1. single H trapped at an O vacancy in amorphous Sn–Zn–O with an Sn:Zn cation ratio of 2:1, sample size 6 (sites that can act as electron traps), Fermi level at E_C: r2SCAN meta-GGA (remark: a learned potential made the glass; not checked against measurements) sites stable in the +1 charge state, as a share of all sites 100 %